When K8Sr4Hg4BiSb3As4 [No. 6] is calculated with HSE06, the calculated Eg^dir is 0.36 eV.
When the (310) surface of Mo3Ir [Pm-3n] is calculated with PBEsol, the work function is 4.5 eV.
We ran r2SCAN on the (103) facet of trirutile zinc tantalate and found that its E_surf is 1.2 J m⁻².
When InMoS3 [No. 149] is calculated with rev-vdW-DF2, the volume is 21 Å³/atom.